Computed values

According to r2SCAN+rVV10, Rb2YBiS4 (P2/m) has a theoretical band gap of 2.39 eV.
At the HSE06 level, La4O4S3 (Amm2) shows a theoretical band gap of 3.43 eV.
At the r2SCAN level, Li5Zr4N7 (R3m) shows an energy of formation of -1.41 eV/atom.
According to HSE06, RbLuW2O8 (R-3) has a net moment of 0.00 μB/atom.
At the r2SCAN level, PrMg5Pt3 (Amm2) shows a spin polarisation of the current, negative for the minority spin of 0.0 %.
At the G0W0@r2SCAN level, LiF (P-6m2) (start: r²SCAN) shows a least direct gap by G0W0 from r2SCAN of 14.50 eV and an excess of the least direct gap over the band gap by G0W0 from r2SCAN of 0.00 eV. In the lab, LiF (rock-salt, Fm-3m) shows a band gap of 14.0 eV (approximate).
According to r2SCAN+U, KYCo2O5 (P4/mmm) has a density of 4.96 g/cm³ and an energy above competing phases of 48 meV/atom.
At the PBEsol against the same mixture level, ThZrO4 (C2/c) (compare: mixture) shows an energy in PBEsol above the mixture of its competing phases of 52 meV per atom.
According to r2SCAN, YMnGa (P-62m) has a density of 5.74 g/cm³, an energy above competing phases of -9 meV/atom, a cohesive energy of 3.91 eV/atom and a states at Fermi level of 0.42 per eV per atom.
At the r2SCAN+rVV10 level, Lu2AgAuTe4 (P21) shows a volume of 29.1 Å³/atom.
At the r2SCAN level, VPt (P4/mmm) shows a net moment of 0.00 μB/atom.
At the r2SCAN level, Li11MoTc9O40 (Amm2) shows a volume of 13.0 Å³/atom.
According to r2SCAN+U, BaCoO3 (Cmc21) has an energy of formation of -1.81 eV/atom.
At the HSE06 level, alpha-MgSO4 shows a theoretical least direct gap of 7.67 eV and a density of 2.74 g/cm³. Experimentally, it has a density of 2.96 g/cm³ (orthorhombic).
At the the Bethe-Salpeter equation (on r2SCAN's bands, from G0W0's gap) level, double perovskite Ba2MgMoO6 (gap: G0W0) shows a theoretical photon energy of the first bright exciton (counted from G0W0's gap) of 3.46 eV.
At the r2SCAN level, As (Pmmn) shows a density of 5.21 g/cm³, an energy above competing phases of 55 meV/atom, a cohesive energy of 2.82 eV/atom and a states at Fermi level of 0.12 per eV per atom. In the lab, As (R-3m) shows a cohesive energy of 302.5 kJ/mol. In the lab, As (grey, trigonal, R-3m) shows a density of 5.73 g/cm³ (298 K).